Calculated properties

Compound  System  Method  Remark  Vacuum level shift relative to the unmodified surface, referenced to the electrostatic potential deep in the slab [eV]
Ge(111)–Cl (one Cl per surface Ge) after uptake of 2.4 O per nm²  surface area of 1.25 nm² per cell  HSE06//r2SCAN+rVV10  a rebuilt layer, which a real surface needn't reach; r2SCAN+rVV10 missed its lab check on level shifts  -0.07